DFT results

Task: estimate the DFT-HSE06 result for RbZn<sub>3</sub>GaS<sub>5</sub> (No. 5).
Answer: theoretical minimum direct energy gap 3.40 eV

Task: estimate the DFT-HSE06 result for Li<sub>3</sub>Zn<sub>4</sub>AsS<sub>8</sub> (No. 81).
Answer: theoretical minimum direct energy gap 2.08 eV

Task: estimate the DFT-HSE06 result for PrAlO3 (R-3c) (remark: 4f levels left out).
Answer: theoretical minimum direct energy gap 5.55 eV

Task: estimate the DFT-HSE06 result for LiAgZnSiO4 (I-4).
Answer: theoretical minimum direct energy gap 3.77 eV and theoretical fundamental gap including spin–orbit effects 2.82 eV

Q: What does DFT-HSE06 give for Ti2GeO6 (I41/amd)?
A: The theoretical minimum direct energy gap is 4.05 eV.

Task: estimate the DFT-HSE06 result for LiVSiO<sub>4</sub> (No. 62).
Answer: theoretical minimum direct energy gap 3.06 eV, mass per unit volume 3.60 g cm⁻³ and energy relative to competing phases 24 meV per atom

Task: estimate the DFT-HSE06 result for TlSbO3 (R-3).
Answer: theoretical minimum direct energy gap 3.39 eV

Q: What does DFT-HSE06 give for AgSb<sub>4</sub>Te<sub>4</sub>F<sub>30</sub> (No. 82)?
A: The theoretical minimum direct energy gap is 2.02 eV and the theoretical fundamental gap including spin–orbit effects is 2.04 eV.

Task: estimate the DFT-HSE06 result for LiCaAlN2 (P21/c).
Answer: theoretical minimum direct energy gap 3.43 eV

Task: estimate the DFT-HSE06 result for PbMoO<sub>4</sub> (No. 141).
Answer: theoretical minimum direct energy gap 3.97 eV and theoretical fundamental gap including spin–orbit effects 3.76 eV

Task: estimate the DFT-HSE06 result for B<sub>2</sub>AsP (No. 122).
Answer: theoretical minimum direct energy gap 2.05 eV

Task: estimate the DFT-HSE06 result for SrWO4 (I41/amd).
Answer: theoretical minimum direct energy gap 6.15 eV